Calculated properties

According to DD-PBE0 on HSE06 geometries, Mg on Ge's site in α-quartz GeO2 (P3121) (charge +1, spin 3/2, about C2 symmetry, nucleus: Ge with 4 O at 1.73 to 1.75 Å, 4.03 Å from the atom with the most spin, mean of 2 alike) (remark: a lower, rearranged state exists; the ground state is unsure) has a quadrupole coupling eQVzz/h of ⁷³Ge of 10.5 MHz and a net spin on the atom (in its Voronoi cell) of -0.007 electrons.